Crystal; Space group; Theory; Result
Co4RuGa5; P4/mmm; r²SCAN; "EFG Vzz (Ru) -3.83 ×10²¹ V/m²; η of the EFG at Ru 0.82; size of the Ru NMR quadrupolar coupling CQ 42.6 MHz; maximum ruthenium nuclear quadrupole resonance (NQR) frequency 11.6 MHz"
monoclinic Zn3CaF8; Cm; r²SCAN; "EFG Vzz (Ca) 1.65 ×10²¹ V/m²; η of the EFG at Ca 0.32; size of the Ca NMR quadrupolar coupling CQ 1.62 MHz; maximum calcium nuclear quadrupole resonance (NQR) frequency 0.344 MHz"
Y4BiN3; P63/mmc; r²SCAN; "EFG Vzz (Bi) -60.2 ×10²¹ V/m²; η of the EFG at Bi 0.00; size of the Bi NMR quadrupolar coupling CQ 614 MHz; maximum bismuth nuclear quadrupole resonance (NQR) frequency 102 MHz"
monoclinic CrSrF5; C2/c; r²SCAN+U; "EFG Vzz (Sr) -3.00 ×10²¹ V/m²; η of the EFG at Sr 0.81; size of the Sr NMR quadrupolar coupling CQ 22.1 MHz; maximum strontium nuclear quadrupole resonance (NQR) frequency 3.48 MHz; EFG Vzz (Cr) 6.27 ×10²¹ V/m²; η of the EFG at Cr 0.91"
monoclinic Ga2Cu4La3; C2/m; r²SCAN; "EFG Vzz (Ga) 6.22 ×10²¹ V/m²; η of the EFG at Ga 0.52; size of the Ga NMR quadrupolar coupling CQ 25.7 MHz; maximum gallium nuclear quadrupole resonance (NQR) frequency 13.4 MHz"
trigonal ordered Rb0.5K1.5TeO3; P321; r²SCAN; "EFG Vzz (O) 10.5 ×10²¹ V/m²; η of the EFG at O 0.10; size of the O NMR quadrupolar coupling CQ 6.53 MHz; maximum oxygen nuclear quadrupole resonance (NQR) frequency 1.95 MHz"
tetragonal Cu2ScY; P4/mmm; r²SCAN; "EFG Vzz (Cu) -1.88 ×10²¹ V/m²; η of the EFG at Cu 0.94; size of the Cu NMR quadrupolar coupling CQ 10.0 MHz; maximum copper nuclear quadrupole resonance (NQR) frequency 5.69 MHz"
YBiS; P4/nmm; r²SCAN+rVV10; "EFG Vzz (Y) 2.89 ×10²¹ V/m²; η of the EFG at Y 0.00; EFG Vzz (Bi) -76.3 ×10²¹ V/m²; η of the EFG at Bi 0.00; size of the Bi NMR quadrupolar coupling CQ 779 MHz; maximum bismuth nuclear quadrupole resonance (NQR) frequency 130 MHz"